Calculations on the loss of one H atom from adsorbed (CH3)2NNH2 to the Ru(0001) surface, leaving CH3N(CH2)NH2* and H*, at a CH3 precoverage of 5.9 per nm² (slab area 1.02 × 10⁻¹⁴ cm² per cell) with harmonic transition-state theory on r²SCAN+rVV10//rev-vdW-DF2 (remark: the same calculation in rev-vdW-DF2 missed its lab check on clean surfaces' barriers; any barrier to entering the layer is left out; may be too fast, as any rise to the separated fragments isn't counted) yield a log₁₀ of the reaction probability per gas-surface collision at 300 °C, without blocking by the layer of -0.2. With harmonic transition-state theory on rev-vdW-DF2, we obtain for the reaction HCHO* → HCO* + H* on Mo(110) precovered with 6.2 Br per nm² (1.12 nm² cell) (remark: this method missed its lab check on clean surfaces' barriers) a log10(k$_{1}$/s⁻¹), forward step, T = 200 °C of 10.7, a log10(k$_{1}$/s⁻¹), forward step, T = 300 °C of 11.1, a log10(k$_{1}$/s⁻¹), forward step, T = 400 °C of 11.4 and a 300 °C reverse rate constant per site at unit coverages, log10(k/s⁻¹) of 4.2. With RPBE on r²SCAN geometries, we obtain for Ga migration by the interstitial mechanism in ZrSi2 in Cmcm (axes c < a < b) (remark: not checked against measurements) an E$_{m}$ along [100] of 0.91 eV, an activation energy for migration within the (010) plane of 0.92 eV, an upper limit on the migration energy for diffusion in all three dimensions of 3.42 eV and a solution energy at the highest saddle point, relative to bulk Ga of 3.76 eV. Calculations on an O atom (bonded to 2 In and 1 Zn; 2.27 Å from the defect) at interstitial H (charge +1; as a hydroxyl; nearest metals In at 2.6 Å, In at 2.6 Å, In at 2.6 Å, In at 2.7 Å and Zn at 2.8 Å) in a-In-Zn-O (cation ratio In:Zn = 2:1) with HSE06 on r²SCAN geometries (remark: such values missed their lab check; a learned potential made the glass; includes a lasting rearrangement of the glass) yield a ¹⁷O NMR quadrupolar coupling parameter C_Q of -4.24 MHz. Calculations on F-doped amorphous Ga-Zn-O (one F_O, Ga:Zn = 1:1) (at an O site originally bonded to Ga at 1.92 Å, Ga at 1.96 Å, Zn at 2.00 Å, Zn at 2.21 Å, Fermi level at the conduction band minimum, against ½F2 and ½O2) with HSE06 (remark: a learned potential made the glass; not checked against measurements; one site in one model) yield a defect formation energy, q = -1 of 0.39 eV. Calculations on W substituting for Si at the coincidence interface of tetragonal MoSi$_{2}$(110) with Ti-terminated TiN(111) (one solute atom per 0.71 nm², matched at 4:9 surface cells, rotated by 0.1°, TiN strained by 0.9% and 0.6%) with PBEsol (remark: not checked against measurements; an idealized interface, with no sites tried inside the TiN) yield a ΔE$_{seg}$ for the lowest-energy segregation site, bulk MoSi$_{2}$ substitutional reference (negative = attractive) of -1.97 eV. With r²SCAN + T-matrix and Boltzmann transport, we obtain for aluminum in an interstitial position in α-Ga$_{2}$O$_{3}$ (charge +3, no free-carrier scattering, averaged over directions) (remark: this method missed its lab check on dopants that give free carriers; the defect's scattering is probably a little low) a n$_{defect}$ for a 10% reduction in κ$_{L}$ at 300 K of 2.6e+19 cm⁻³ and a n$_{defect}$ for a 50% reduction in κ$_{L}$ at 300 K of 4.6e+20 cm⁻³. With LAK on r²SCAN geometries, we obtain for an O atom (bonded to 2 In and 1 Ga; to 2 In, 1 Ga and 1 Zn without the defect; 3.59 Å from the defect) at an O vacancy with one H 2.4 Å away (charge -1; as H on metal; the missing O was bonded to 1 Ga and 2 Zn; the metals nearest to the vacant site are Zn at 1.5 Å, Ga at 1.6 Å, Zn at 1.6 Å, Zn at 3.5 Å and Ga at 3.6 Å) in low-density amorphous InGaZnO$_{4}$ (5.24 g/cm³) (remark: such values missed their lab check; a learned potential made the glass; metals trap two of the electrons, and in HSE06 such forms are almost never as stable as charge +1) a ¹⁷O NMR quadrupolar coupling parameter C_Q of 3.94 MHz. Calculations on the gas-phase protolysis Ta(NH2)2Cl3 + NH3 → Ta(NH2)3Cl2 + HCl with CCSD(T)//ωB97X-D3(BJ) (remark: the same calculation in ωB97M-V missed its lab check on transition metals' reaction enthalpies) yield an enthalpy change from reactants to products at 298 K of 53.6 kJ/mol. Calculations on an ordered monolayer of the thiol C12H26S (R-SH → RS* + ½ H2, R = dodecyl) on unmodified palladium (111) (5.09 molecules per nm², 1 per cell) with rev-vdW-DF2 (remark: r2SCAN+rVV10's magnetism here may be an artefact) yield a number of gauche defects in the chains of 0 per cell, a mean number of surface anchoring bonds of 3 per molecule and an average S–Pd bond length (molecule–surface) of 2.40 Å. Calculations on V_O with NH added, near the amorphous HfO$_{2}$/amorphous SiO$_{2}$ interface (1.2 Å into the amorphous HfO2 from interface 1) with HSE06 (remark: one site in one model; its depth differs with its charge; not checked against measurements) yield a dissociation energy into the defect plus a free NH radical (positive if bound), charge +1 conserved of 4.17 eV. Calculations on the band of the bend of OH bonded to three La (the 3rd highest in wavenumber of 4 such; 2 modes per cell) at the reacting site before the step O-H* + HfCl4 → O-HfCl3* + HCl on La$_{2}$O$_{3}$(0001) (hexagonal, hydroxylated, 10.0 OH/nm²) (1.2 nm² cell) with r²SCAN+rVV10 (remark: such values missed their lab check in r2SCAN+rVV10; one of several forms of this termination) yield an intensity-weighted ⟨ν̃_harm⟩ of 560 cm⁻¹ and an ω$_{harm}$ (D in place of H) of 434 cm⁻¹. Calculations on the reaction HMe-amd* → Me-amd* + H* on Ni/Si-terminated NiSi(010) (axes b < a < c) (HMe-amd: N,N'-dimethylacetamidine, Me-amd: N,N'-dimethylacetamidinate) with optB88-vdW//rev-vdW-DF2 (remark: the same calculation in rev-vdW-DF2 missed its lab check) yield a reaction barrier measured from the adsorbed reactant of 0.91 eV and a transition-state level on the energy profile, with the gas-phase reactant as zero of -1.43 eV. With HSE06, we obtain for a nitrogen–aluminum defect pair ($\mathrm{N_{O}}$–$\mathrm{Al_{Ti}}$) in anatase TiO$_{2}$ (charge +1, spin 1/2, about Cs symmetry, nucleus: N with 1 O at 1.33 Å, 1 Al at 1.88 Å and 1 Ti at 1.95 Å, part of the defect and with the most spin) a net p-electron spin within the atom's projector augmented-wave sphere of 0.432 electrons. Calculations on PH$_{2}$ adsorbed on Al/Cu-terminated θ-CuAl$_{2}$(101) with RPBE//rev-vdW-DF2 (remark: the same calculation in rev-vdW-DF2 missed its lab check) yield a ΔE$_{f}$ [PH$_{3}$(g)/H$_{2}$(g) reference] of -0.40 eV. With HSE06, we obtain for Co on Ge's site in diamond-cubic Ge in Fd-3m (at the measured lattice, charge 0, spin 1/2, about C3v symmetry, nucleus: Ge with 4 Ge at 2.45 to 2.47 Å, 3.97 Å from the atom with the most spin, mean of 6 alike) (remark: may be spin-contaminated; the isotropic part lacks core polarization) an a$_{iso}$(⁷³Ge) of -5.46 MHz and a uniaxial part (A∥ − A$_{iso}$)/2 of the Ge-73 hyperfine tensor of 1.53 MHz. With r²SCAN+rVV10 on rescaled rev-vdW-DF2 geometries, we obtain for Pt in place of one Al atom 2.9 Å below the Al-terminated NiAl(100) surface (remark: the same calculation in rev-vdW-DF2 missed its lab check on pure metals) a solute segregation energy (zero at the corresponding site 5.7 Å deep, negative where this site is more stable) of -0.60 eV. Calculations on the gas-phase ligand-exchange reaction Ti(CH$_{3}$)Cl$_{3}$ + AlH(CH$_{3}$)$_{2}$ → TiHCl$_{3}$ + Al(CH$_{3}$)$_{3}$ with ωB97M-V//ωB97X-D3(BJ) (remark: not checked against measurements) yield an enthalpy change from reactants to products at 298 K of 13.8 kJ/mol, a Gibbs free energy of reaction at 100 °C and 1 bar of 14.7 kJ/mol, a Gibbs free energy of reaction at 200 °C and 1 bar of 15.4 kJ/mol, a Gibbs free energy of reaction at 300 °C and 1 bar of 16.2 kJ/mol and a Gibbs free energy of reaction at 400 °C and 1 bar of 17.1 kJ/mol. Calculations on the band of the N-C stretch of CH2 bonded to C and N (mixed with the C-C stretch of CH3 bonded to C; the lower in wavenumber of 2 such; 2 modes per cell) at the reacting site after the step Hf(NEtMe)4 → Hf(NEtMe)3* + NEtMe* on bare Si(100), with buckled dimers (p(2×2)) (1.2 nm² cell) with rev-vdW-DF2 (remark: the product may have lower forms) yield an intensity-weighted ⟨ν̃_harm⟩ of 834 cm⁻¹. With r²SCAN-D4//ωB97X-D3(BJ), we obtain for the gas-phase protolytic release of EtCpH from (EtCp)Rh(CO)2 by CH$_{3}$OH, leaving Rh(CH$_{3}$O)(CO)$_{2}$ (EtCpH: 1-ethylcyclopentadiene) (remark: the same calculation in ωB97M-V missed its lab check on transition metals' reaction enthalpies) an enthalpy change from reactants to products at 298 K of 164.1 kJ/mol. With PBEsol with a finer k-mesh on r²SCAN+rVV10 geometries, we obtain for a wurtzite ZnO(0001) capacitor with short-circuited Ni(111) electrodes (8 cation planes thick, fcc Ni strained to fit the film, abrupt single-domain model) (remark: the same calculation in HSE06 missed its lab check; a band edge is near the Fermi level in r2SCAN+rVV10, so carriers may spill into the film) an electron injection barrier at the electrode from which the polarization points away of -0.60 eV, an E$_{C}$ − E$_{F}$ at the interface that the polarisation points towards of 0.02 eV, a depth of the valence-band maximum below the electrode Fermi level (P away from the interface) of 1.31 eV and a depth of the valence-band maximum below the electrode Fermi level (P toward the interface) of 0.68 eV. Calculations on the etch step *OH + *OH → *O + H2O(g) (H2O forming from OH and a neighbouring OH; once the site has reacted with 2 HCl) on m-ZrO$_{2}$($\bar{1}$11), clean surface (1.33 nm² cell) with rev-vdW-DF2//r²SCAN+rVV10 (remark: not checked against measurements; other bonds change too; the initial surface may have a lower form) yield a reaction energy to the separated products, at the best site found of 1.17 eV. With binary-encounter-Bethe (BEB) theory on Hartree-Fock orbitals with an ωB97M-V threshold, we obtain for gaseous NiCl2(NMe3) (name: dichloro(trimethylamine)nickel) (remark: not checked against measurements; its ionization threshold is unsure) a Maxwellian electron-impact ionization rate coefficient at T$_{e}$ = 2 eV of 3e-16 m³/s. With PBEsol ΔSCF on r²SCAN+rVV10 geometries, we obtain for a surface W atom (bonded to 10 W, and to C and O of the adsorbate; 0.1 Å above the adsorbate-free surface's top heavy atom) beside the adsorbed product of the step Cu(acac)2 → Cu(acac)* + acac* on W(110) (clean surface) (coverage 0.88 per nm²) (remark: its lab check passed, but had no case like this; the product may have lower forms) a W 4f7/2 BE (vs. E$_{F}$, one-point calibration to experiment) of 31.42 eV and an E$_{B}$(W 4f7/2) − E$_{B}$(substrate W 4f7/2) of 0.03 eV.